Simulation summary

TiSi₄C₅ in I4̄ by PBEsol+DMFT -> largest screened d-shell local moment in the paramagnetic phase 0.000 μ_B, largest unscreened (instantaneous) d-shell local moment 1.409 μ_B
L12 Fe3Ga in Pm-3m by PBEsol+DMFT -> largest screened d-shell local moment in the paramagnetic phase 1.777 μ_B, largest unscreened (instantaneous) d-shell local moment 2.323 μ_B